Computed values

Crystal, Case, Theory, Remark, Metastable transition level above valence band (0/-1) [eV], Metastable transition level above valence band (-1/-2) [eV]
monoclinic HfO2, S-vacancy pair (S_O–Va_O), PBE0, a level of S_O–v_O may be missing, 5.76, 5.76